Q: What does DFT-r2SCAN give for the LaRu3B2 (11-21) surface (#191) (terminated by half a layer of Ru, with LaRu2B2 beneath)?
A: The direction-averaged surface stress (tensile positive) is 1.8 N/m.

Task: estimate the DFT-r2SCAN result for the Ba4Hf3O10 (001) surface (#139) (O-terminated, with Ba beneath).
Answer: direction-averaged surface stress (tensile positive) 1.4 N/m

Q: What does DFT-r2SCAN give for the tetragonal Mg2CoH5 (201) surface (terminated by 2 H (out of CoH4), with half a layer of Mg, CoH2 (out of CoH4) and Mg2H2 beneath)?
A: The direction-averaged surface stress (tensile positive) is 0.5 N/m.

Q: What does DFT-r2SCAN give for the D022 VAl3 (112) surface (VAl3-terminated, with VAl3 beneath)?
A: The direction-averaged surface stress (tensile positive) is 2.4 N/m.